1. vacuum-separated ZrO2 (101) slab containing 8 cation planes and constructed from the non-centrosymmetric orthorhombic structure (space group Pca2_1), polar c axis, Cl⁻ adsorption on the positive face and H⁺ adsorption on the negative face, 1 of each per 37 Å² surface cell: one-shot HSE06 on r2SCAN+rVV10 orbitals and geometries (remark: not checked against measurements; sensitive to the arrangement of H; the k-mesh can miss a band edge) depth of the bulk conduction band minimum below the vacuum level of the positive polar face 2.44 eV, electron affinity from the bulk CBM at the negative polar surface 1.29 eV
2. free-standing Hf0.5Zr0.5O2 slab (parent phase: antipolar orthorhombic Pbca, orientation: (010), cation layers: 6), (hkl) in the 10.0 × 5.2 × 5.1 Å cell setting, Hf/Zr ordered in alternate planes, in-plane εxx = εyy = -1.5%, no adsorbates: one-shot HSE06 on r2SCAN+rVV10 orbitals and geometries (remark: not checked against measurements; the k-mesh can miss a band edge) bulk-referenced EA on the higher-vacuum-level side of the slab 3.38 eV, bulk-based EA of the surface with the lower E_vac 3.18 eV
3. a free-standing (111) film of 5 cation layers cut from polar orthorhombic (Pca21) HfO2, polar axis c, at +1.5% biaxial strain, with 1 × (OH⁻ added on the positive face and H⁺ added on the negative face) per 46 Å² cell: one-shot HSE06 on r2SCAN+rVV10 orbitals and geometries (remark: not checked against measurements; sensitive to the arrangement of H; the k-mesh can miss a band edge) depth of the bulk conduction band minimum below the vacuum level of the positive polar face 1.63 eV, electron affinity from the bulk CBM at the negative polar surface 1.01 eV